AgAl3 (P4/nmm), (110) surface, 4.1 Å film / mBEEF (remark: doubtful: it includes the strain energy of another functional's geometry) / surface energy 1.06 J/m2
Sr2Ag2PBi (P3m1, no. 156), neutral Sr vacancy (VSr) (site 2 of 2), 24-atom supercell, elemental reference states / r2SCAN+SOC (remark: doubtful: it includes the strain energy of another functional's geometry) / formation energy 2.65 eV